First-principles data

Ru(0001), with a quarter layer of O in hcp hollows (2×2), surface Ru atom (bonded to O and 9 Ru, and to N of the adsorbate; 0.9 Å below the adsorbate-free surface's top heavy atom; one of 2 alike) beside the adsorbed product of the step Ti(NMe2)4 → Ti(NMe2)3* + NMe2*, coverage 0.99 per nm² / r²SCAN on r²SCAN+rVV10 geometries (remark: the product may have lower forms) / net Bader charge of the ruthenium atom in the ground state: 0.29 e / Bader charge on Ru in the core-hole state, including the charge of the hole: -0.01 e
bare RuAl(110), surface Ru atom (bonded to 6 Al and 4 Ru, and to S of the adsorbate; 0.1 Å above the adsorbate-free surface's top heavy atom; one of 2 alike) beside intact adsorbed EtSH, coverage 1.00 per nm² / r²SCAN on r²SCAN+rVV10 geometries (remark: at best metastable, as a reacted form is lower) / net Bader charge of the ruthenium atom in the ground state: -1.53 e / Bader charge on Ru in the core-hole state, including the charge of the hole: -1.41 e
cubic titanium carbide [Fm-3m, No. 225], ruthenium diffusing interstitially / r²SCAN / Q_Bader(Ru), lowest-energy state: -0.43 e / magnetic moment of the ruthenium atom in the minimum-energy configuration: 0.0 μB / relaxation volume Ω_rel of the lowest-energy state: 20.9 Å3 / closest Ru-C contact in the lowest-energy structure: 2.20 Å / closest Ru-Ti contact in the lowest-energy structure: 2.20 Å
cubic titanium nitride [Fm-3m, No. 225], ruthenium diffusion by exchange with a vacancy, on Ti's site, paired with a vacancy of Ti / r²SCAN / Q_Bader(Ru), lowest-energy state: 0.97 e / magnetic moment of the ruthenium atom in the minimum-energy configuration: 0.0 μB / relaxation volume Ω_rel of the lowest-energy state: -2.6 Å3 / closest Ru-N contact in the lowest-energy structure: 2.12 Å